Simulation summary

| Crystal | Symmetry | Method | Formation energy referenced to the Cm phases of Sc₂GeSiO₇ and Y₂GeSiO₇ [meV/atom] |
|---|---|---|---|
| YScGeSiO7 | P1 | r²SCAN | -4.582 |